Computed values

According to rVV10, SrPbO2 (space group P4mm) (remark: doubtful: the cell and its end members may not have kept one structure) has a ΔH_mix relative to PbO (P4/nmm) and SrO (P4/nmm) of -11.29 meV/atom.
According to SevenNet-0 (machine-learned potential), Sr3PbO4 (space group I4mm) (remark: doubtful: it includes the strain energy of another functional's geometry) has a ΔH_mix relative to PbO (P4/nmm) and SrO (P4/nmm) of -7.252 meV/atom.